With HSE06 ΔSCF on r²SCAN geometries, we obtain for a Zn atom (with a share of the trapped electrons; neighbours O at 1.97, 2.01 and 2.14 Å; nearest metal Ga at 2.49 Å; 1.62 Å from the defect) at an O vacancy holding one H (charge -1; as H on metal; the missing O was bonded to 2 Ga and 1 Zn; nearest metals Ga at 1.6 Å, Zn at 1.6 Å, Ga at 1.9 Å, Zn at 3.6 Å and Ga at 3.8 Å) in amorphous InGaZnO4 (remark: not checked against measurements; a learned potential made the glass; metals trap two of the electrons, and in HSE06 such forms are almost never as stable as charge +1; includes a lasting rearrangement of the glass; without the cell's charged background, about 0.2 eV higher per unit of positive charge) a ΔE_B(Zn 2p) with respect to the pristine-film Zn average of -0.01 eV.